DFT results

Ti-Ir-Al compound Ti6Ir7Al16 (space group Fm-3m, no. 225), neutral Ti vacancy, 29-atom cell | HISS+SOC | mean density of states in a window of roughly ±0.4 eV centred on EF 0.321 states/eV per atom
Sc-Ru-Bi compound ScRu2Bi, (110) slab, about 9 Å thick, with Fe for the outermost Ru | DFT-HSE06 | total magnetic moment per atom 0.82 μB/atom
Mg8AuAl2 (space group Immm) | DFT-HSE06 | calculated band gap Eg 0.00 eV
Yb-Gd-In compound Yb2GdIn3 (space group P-3m1, no. 164) | mBEEF (remark: doubtful: it includes the strain energy of another functional's geometry) | ΔEf -0.60 eV/atom
Au2InAl3 (space group P-4m2), Ge substituting for In, 1 in 4 | HSEsol | mean density of states in a window of roughly ±0.4 eV centred on EF 0.240 states/eV per atom
Y2SnC (space group P63/mmc), (10-10) surface, 9.3 Å film | PET-OMAD-S (machine-learned potential) | E_surf 1.17 J/m2
Ta-Nb-Co compound Ta5Nb2Co6 (space group R-3m, no. 166) | DFT-PBEsol | mean density of states in a window of roughly ±0.4 eV centred on EF 1.036 states/eV per atom | GH 116.4 GPa | Hill-averaged Young's modulus 301.4 GPa | elastic modulus C11 426.8 GPa | elastic modulus C12 144.1 GPa | elastic modulus C13 160.7 GPa
ordered In0.5Ga0.5As0.875Sb0.125 (space group Pm, no. 6), Mg-for-In substitution (site 4 of 4), 1 in 8 | DFT-HSE06 (remark: doubtful: it includes the strain energy of another functional's geometry) | energy of substitution 0.14 eV
Ba-Hf-Au-Ga compound BaHfAu2Ga2 (space group P-6m2, no. 187), (11-20) face, 8.9 Å film | PET-OMAD-S (machine-learned potential) | E_surf 1.13 J/m2
orthorhombic Sb2S3, atomically thin sheet, 1 layer | r2SCAN+D3(BJ) | E_vac − E_CBM 4.05 eV
barium bismuth oxide (Ba5Bi2O2) (space group P4/mmm, no. 123), neutral Bi vacancy (12-fold site), 36-atom cell | DD-RSH-CAM | calculated largest Eg near the Fermi energy 0.264 eV | largest single-site spin moment (m_max) 0.010 μB
indium tin telluride (InSnTe), atomically thin sheet | TPSS | calculated largest Eg near the Fermi energy 0.356 eV | calculated HOMO-LUMO gap 0.356 eV
ordered In0.625Al0.375P0.375As0.625 (space group Pm, no. 6), neutral As vacancy (site 4 of 5), 32-atom cell, from the pure elements | PET-OMat-S+D3(BJ) (machine-learned potential) | defect formation enthalpy ΔHf 3.23 eV
gold indium bismuth antimonide (Au4InBiSb2) (space group I4/mmm, no. 139), Ag-for-Bi substitution, 1 in 4 | DFT-PBEsol | mean density of states in a window of roughly ±0.4 eV centred on EF 0.467 states/eV per atom
Ru-Rh-Al compound Ru2RhAl3 (space group P4/mmm, no. 123), neutral Ru vacancy, 24-atom cell, from the pure elements | DFT (LDA) (remark: doubtful: it includes the strain energy of another functional's geometry) | defect formation enthalpy ΔHf 1.56 eV
ordered Mg0.5Hg0.5I, (11-20) slab, about 8 Å thick (on the ordered crystal's own axes), with Br for the outermost I | DFT (LDA) | E_vac − E_CBM 3.43 eV
lithium niobium iron oxide (Li4NbFe3O12) (space group P2, no. 3), neutral Fe-on-Li antisite defect (site 4 of 4), 40-atom cell | DFT-r2SCAN (remark: not the ground state) | net μ_spin per cell 21 μB | largest single-site spin moment (m_max) 3.789 μB
Mg3La3AuIn2 (space group P-62m), (10-10) surface, 6.6 Å film | PET-OMat-S (machine-learned potential) | E_surf 0.86 J/m2
Zr4RhGe (space group I422), (100) surface, 9.8 Å film | HISS+SOC | mean density of states in a window of roughly ±0.2 eV centred on EF 0.775 states/eV per atom
SrBeAsH (space group P4/nmm), neutral Be vacancy, 32-atom cell, from the pure elements | r2SCAN+rVV10 (remark: doubtful: it includes the strain energy of another functional's geometry) | defect formation enthalpy ΔHf 1.81 eV
scandium telluride (Sc2Te3) (space group C2/m, no. 12) | DFT-HSE06 | calculated largest Eg near the Fermi energy 0.642 eV | calculated HOMO-LUMO gap 0.642 eV
Ag-Cu-Al compound AgCu2Al (space group P4mm, no. 99), (110) face, 4.3 Å film | DFT (LDA) | mean density of states in a window of roughly ±0.2 eV centred on EF 0.521 states/eV per atom
magnesium ruthenium silicide (MgRuSi4) (space group Fmmm, no. 69), neutral Si interstitial, 24-atom cell | DFT-HSE06 (remark: doubtful: the cell, or its vacuum, may be too small for this result) | mean density of states in a window of roughly ±0.4 eV centred on EF 0.160 states/eV per atom
Nb3Ru (space group Fm-3m), neutral C interstitial, 32-atom cell, from the pure elements | AM05 (remark: doubtful: it includes the strain energy of another functional's geometry) | defect formation enthalpy ΔHf 0.41 eV